Calculated properties

compound; space group; system; method; remark; surface energy [J m⁻²]
tetragonal Mg4In2N; I4_1/amd, no. 141; (110) surface plane, 6.2 Å thick film; HSE06; doubtful: it includes the strain energy of another functional's geometry; 1.0
tetragonal BaNiZnAs2; I-4m2, no. 119; (100) surface plane, 4.1 Å thick film; r2SCAN; -; 0.7
Ca2Pd2Bi; P4/mbm; (100) surface, 7.8 Å film; PBEsol; -; 0.9
hexagonal Mn2Co2SiGe; P-6m2, no. 187; (11-20) surface plane, 6.0 Å thick film; r2SCAN; doubtful: it includes the strain energy of another functional's geometry; 1.7